compound	space group	method	remark	net spin moment [μB per atom]
NbS2Br2	C2/m	PBE	-	0.0
Ni3Al7	Im-3m	r2SCAN	-	0.0
FeOF	Cm	HSE06	-	0.0
rhombohedral SmThN<sub>2</sub>	R-3m	r2SCAN	4f moments left out	0.0
orthorhombic Cs<sub>2</sub>AlH<sub>2</sub>(BH<sub>4</sub>)	Cmcm	r2SCAN	-	0.0
triclinic MgSnO<sub>2</sub>(OH)<sub>2</sub>	P1	r²SCAN+rVV10	-	0.0
tetragonal Sr<sub>2</sub>VTcO<sub>6</sub>	I4/m	r²SCAN+U	-	0.0
tetragonal Na<sub>2</sub>Hf<sub>2</sub>Bi<sub>2</sub>O	I4/mmm	r2SCAN	-	0.0
tetragonal PdTl<sub>2</sub>Pb	I4/mcm	r²SCAN+rVV10	-	0.0
ThCr2Si2-type SrCo<sub>2</sub>Si<sub>2</sub>	-	PBE	-	0.0
tetragonal BaNiCuP<sub>4</sub>	I-4m2	r2SCAN	-	0.0
orthorhombic U<sub>2</sub>Co<sub>5</sub>B<sub>4</sub>	Fmmm	r2SCAN	-	0.4
LiIn2SbO6	Pc	r2SCAN	-	0.0
La2CuO3F2	Cccm	r2SCAN	-	0.0
trigonal Li<sub>2</sub>BeTeBr<sub>2</sub>	P3m1	r2SCAN	-	0.0
KY(CO3)2	C2/c	r2SCAN	-	0.0